{"compound": "VCoSi(010) slab", "space_group": "Pnma", "system": "7.1 Å film", "method": "PET-OMat-S (machine-learned potential)", "surface energy γ [J m-2]": 2.84}
{"compound": "YNbO4", "space_group": "P21", "method": "SevenNet-0 (machine-learned potential)", "minimum optical phonon frequency ω_min at the Γ point (imaginary modes negative) [cm^-1]": 75.33}